{"formula": "isolated slab with 6 metal-atom layers built from bulk ferroelectric Pca21 ZrO2 in the (011) orientation", "case": "polar axis: c, cell area: 38 Å², adsorbed H2O: 3 per face, H⁺ moved from positive to negative face: 1", "xc": "r2SCAN+rVV10", "remark": "not checked against measurements", "polar displacement at the film centre normalised to bulk, projected on the bulk polarisation direction [%]": 108, "in-plane cation–anion polar displacement magnitude δ∥ at the film center [Å]": 0.215, "surface-normal component of the polar displacement at mid-thickness (cations vs. anions, toward the positive face) [Å]": 0.227}
{"formula": "5-cation-layer unsupported (110) slab of polar Pmn2_1 HfO2", "case": "top and bottom surfaces each with 2 O swapped for as many NH per 47 Å², Miller indices of the 3.4 × 5.1 × 3.8 Å cell", "xc": "r2SCAN+rVV10", "remark": "not checked against measurements", "polar displacement at the film centre normalised to bulk, projected on the bulk polarisation direction [%]": 101, "in-plane cation–anion polar displacement magnitude δ∥ at the film center [Å]": 0.316, "size of the out-of-plane polar shift between the cation and anion sublattices in the middle of the film [Å]": 0.000}
{"formula": "(11-20)-cut slab of B4 (wurtzite, P63mc) ZnO with 10 cationic layers and vacuum on both sides", "case": "added O coverage of 1 per 29 Å² on each face, bound as peroxide", "xc": "r2SCAN+rVV10", "remark": "not checked against measurements", "polar displacement at the film centre normalised to bulk, projected on the bulk polarisation direction [%]": 100, "in-plane cation–anion polar displacement magnitude δ∥ at the film center [Å]": 0.624, "size of the out-of-plane polar shift between the cation and anion sublattices in the middle of the film [Å]": 0.000}
{"formula": "isolated slab with 5 metal-atom layers built from bulk ferroelectric Pca21 Hf0.5Zr0.5O2 in the (111) orientation", "case": "polar axis c, Hf and Zr in alternate planes, in-plane lattice relaxed, with areas as cut, with 1 × (OH⁻ added on the positive face and H⁺ added on the negative face) per 45 Å² cell", "xc": "r2SCAN+rVV10", "remark": "not checked against measurements", "polar displacement at the film centre normalised to bulk, projected on the bulk polarisation direction [%]": 108, "in-plane cation–anion polar displacement magnitude δ∥ at the film center [Å]": 0.252, "surface-normal component of the polar displacement at mid-thickness (cations vs. anions, toward the positive face) [Å]": 0.185}